Computed values

Formula  Case  Method  Remark  Result
a-In-Ga-O (cation ratio In:Ga = 1:2)  Ga atom (bonded to 4 O; 3.54 Å from the defect) at interstitial H (charge -1; as H on metal; nearest metals In at 1.8 Å, In at 2.0 Å, Ga at 2.7 Å, Ga at 2.9 Å and Ga at 3.0 Å)  HSE06 on r2SCAN geometries  such values missed their lab check; a learned potential made the glass; usually not the lowest form at this charge  quadrupole interaction constant C_Q of the ⁷¹Ga nucleus 26.6 MHz
a-Ga-Zn-O (cation ratio Ga:Zn = 5:1)  Ga atom (bonded to 4 O; 3.84 Å from the defect) at an O vacancy with one H 2.4 Å away (charge -1; as H on metal; the missing O was bonded to 2 Ga and 1 Zn; the metals nearest to the vacant site are Ga at 1.5 Å, Zn at 1.7 Å, Ga at 2.1 Å, Ga at 2.6 Å and Ga at 2.9 Å)  LAK on r2SCAN geometries  such values missed their lab check; a learned potential made the glass; metals trap two of the electrons  quadrupole interaction constant C_Q of the ⁷¹Ga nucleus -11.9 MHz
amorphous Ga2O3  Ga atom (bonded to 4 O at 1.82 to 1.89 Å) (the 3rd highest in coupling of 4 such), defect-free, quenched sample 8  LAK on r2SCAN geometries  such values missed their lab check; a learned potential made the glass; the sign means little, as η is near 1  quadrupole interaction constant C_Q of the ⁷¹Ga nucleus 12.0 MHz
a-Ga-Zn-O (cation ratio Ga:Zn = 2:1)  Ga atom (bonded to 4 O; 2.56 Å from the defect) at interstitial H (charge +1; as a hydroxyl; nearest metals Ga at 2.5 Å, Ga at 2.6 Å, Ga at 2.7 Å, Zn at 2.9 Å and Ga at 2.9 Å)  HSE06 on r2SCAN geometries  such values missed their lab check; a learned potential made the glass; includes a lasting rearrangement of the glass  quadrupole interaction constant C_Q of the ⁷¹Ga nucleus 19.7 MHz
amorphous In-Ga oxide (In:Ga = 1:1)  Ga atom (bonded to 4 O; 1.79 Å from the defect) at an O vacancy (charge +2; the missing O was bonded to 1 In and 2 Ga; nearest metals Ga at 1.7 Å, Ga at 1.8 Å, In at 2.1 Å, Ga at 2.9 Å and Ga at 3.2 Å)  HSE06 on r2SCAN geometries  such values missed their lab check; a learned potential made the glass; includes a lasting rearrangement of the glass  quadrupole interaction constant C_Q of the ⁷¹Ga nucleus -12.8 MHz
amorphous In-Ga oxide (In:Ga = 1:5)  Ga atom (bonded to 3 O and 1 H; to 4 O without the defect; 1.75 Å from the defect) at an O vacancy holding one H (charge +1; as H on metal; the missing O was bonded to 3 Ga; nearest metals Ga at 1.9 Å, Ga at 2.2 Å, Ga at 2.5 Å, Ga at 3.4 Å and Ga at 3.4 Å)  r2SCAN  such values missed their lab check; a learned potential made the glass; includes a lasting rearrangement of the glass  quadrupole interaction constant C_Q of the ⁷¹Ga nucleus 24.1 MHz; ηQ 0.58
amorphous indium gallium zinc oxide with an atomic ratio of In:Ga:Zn = 2:1:2  Ga atom (neighbours O at 1.82, 1.82, 1.90 and 1.95 Å; nearest metal Ga at 2.79 Å; 1.64 Å from the defect) at an O vacancy (charge +2; the missing O was bonded to 2 In, 1 Ga and 1 Zn; nearest metals Ga at 1.6 Å, Zn at 1.9 Å, In at 2.5 Å, In at 2.7 Å and In at 3.3 Å)  HSE06 on r2SCAN geometries  such values missed their lab check; a learned potential made the glass; includes a lasting rearrangement of the glass  quadrupole interaction constant C_Q of the ⁷¹Ga nucleus -20.3 MHz; ηQ 0.76
amorphous indium gallium zinc oxide with an atomic ratio of In:Ga:Zn = 1:4:1  Ga atom (bonded to 4 O at 1.82 to 1.89 Å) (the lower in coupling of 2 such), quenched, defect-free, sample ID 6  LAK on r2SCAN geometries  such values missed their lab check; a learned potential made the glass  quadrupole interaction constant C_Q of the ⁷¹Ga nucleus -21.6 MHz
amorphous indium gallium zinc oxide with an atomic ratio of In:Ga:Zn = 2:3:1  Ga atom (bonded to 4 O; 2.41 Å from the defect) at interstitial H (charge -1; as a hydroxyl; nearest metals Ga at 2.4 Å, Ga at 2.8 Å, Zn at 2.8 Å, In at 2.9 Å and In at 3.1 Å)  LAK on r2SCAN geometries  such values missed their lab check; a learned potential made the glass; it may ionize in a larger cell; metals trap two of the electrons, and in HSE06 such forms are almost never as stable as charge +1; includes a lasting rearrangement of the glass  quadrupole interaction constant C_Q of the ⁷¹Ga nucleus 15.1 MHz
a-Ga-Zn-O (cation ratio Ga:Zn = 1:5)  Ga atom (bonded to 4 O; 3.87 Å from the defect) at an O vacancy holding one H (charge +1; as H on metal; the missing O was bonded to 1 Ga and 2 Zn; nearest metals Zn at 1.7 Å, Zn at 1.9 Å, Ga at 2.4 Å, Zn at 2.8 Å and Zn at 2.8 Å)  HSE06 on r2SCAN geometries  such values missed their lab check; a learned potential made the glass  quadrupole interaction constant C_Q of the ⁷¹Ga nucleus 7.4 MHz
a-Ga-Zn-O (cation ratio Ga:Zn = 1:1)  Ga atom (bonded to 4 O at 1.82 to 1.88 Å) (the 3rd highest in coupling of 3 such), quenched, defect-free, sample ID 4  LAK on r2SCAN geometries  such values missed their lab check; a learned potential made the glass; the sign means little, as η is near 1  quadrupole interaction constant C_Q of the ⁷¹Ga nucleus 9.6 MHz
amorphous indium gallium zinc oxide with an atomic ratio of In:Ga:Zn = 1:3:2  Ga atom (bonded to 4 O; 3.22 Å from the defect) at interstitial H (charge +1; as a hydroxyl; nearest metals Zn at 2.3 Å, In at 2.6 Å, Ga at 2.8 Å, Zn at 2.9 Å and Ga at 2.9 Å)  HSE06 on r2SCAN geometries  such values missed their lab check; a learned potential made the glass; includes a lasting rearrangement of the glass  quadrupole interaction constant C_Q of the ⁷¹Ga nucleus 22.0 MHz